We ran LDA+U+SOC on a (001) film of SrMgZn (about 8 Å thick (on the ordered crystal's own axes), with Ba for the outermost Sr) and found that its workfunction is 2.25 eV.

We ran PBEsol on a (10-10)-oriented surface of Rh2 Sr1 Zn1 [No. 166] (7.6 Å film) and found that its workfunction is 3.83 eV.

When the (10-11) surface of Fe3AlGe [R-3m] (16.8 Å film) is calculated with r2SCAN (remark: doubtful), the workfunction is 4.49 eV.

We ran vdW-DF on the (100) surface of Co2AgCu [I4/mmm] (7.1 Å film) and found that its workfunction is 4.18 eV.

When a (101)-oriented surface of La2 Sb1 [No. 129] (8.2 Å film) is calculated with r2SCAN, the workfunction is 2.34 eV.

We ran PBEsol on a (010)-oriented surface of Co1 Fe3 Ni6 [No. 11] (4.0 Å film) and found that its workfunction is 5.07 eV.

When a (110)-oriented surface of S2 Sc3 Se2 [No. 12] (3.5 Å film) is calculated with PBEsol, the workfunction is 4.18 eV.

We ran r2SCAN on a (100) film of SrMgAg5 (about 7 Å thick, with Li for the outermost Ag) and found that its workfunction is 2.80 eV.